Computed values

NiCo<sub>2</sub>S<sub>4</sub> (nickel cobalt sulphide) (Fd-3m, cubic) by r²SCAN+rVV10 (remark: with most of the surface rearranged) -> elongation of the crystal's equilibrium form 1, degree of flatness of the equilibrium particle shape 1, surface area fraction of the dominant form on the equilibrium crystal shape 53 %, area-weighted mean surface energy from the Wulff construction 1.183 J m-2, E<sub>form</sub> (5 nm NP) -0.431 eV per atom, Wulff crystal sphericity 0.94